Simulation summary

AbA CaC AbA CaC AbA BcB-stacked 6-layer MoS2, stacking sequence read from the bottom up, capital letters denote anions by rev-vdW-DF2 with spin-orbit coupling (remark: not checked against measurements) => projected weight of the highest-energy valence band state on layer 6 from the bottom 8 %, conduction band edge at a fraction 0.56 of the path from Γ to K with respect to the vacuum level above the slab -4.704 eV, fraction of the CBM probability density in layer 1 from the bottom 6 %, fraction of the CBM probability density in layer 2 from the bottom 23 %, fraction of the CBM probability density in layer 3 from the bottom 25 %, fraction of the CBM probability density in layer 4 from the bottom 30 %
a 6-layer stack of BN in Ab Ca Ab Bc Ca Ab stacking, sites lettered from the bottom, anions in capitals by rev-vdW-DF2 with spin-orbit coupling (remark: not checked against measurements) => projected weight of the highest-energy valence band state on layer 6 from the bottom 0.00 %, E_C(M) − E_vac,top -1.606 eV, fraction of the CBM probability density in layer 1 from the bottom 0.00 %, fraction of the CBM probability density in layer 2 from the bottom 1 %, fraction of the CBM probability density in layer 3 from the bottom 6 %, fraction of the CBM probability density in layer 4 from the bottom 21 %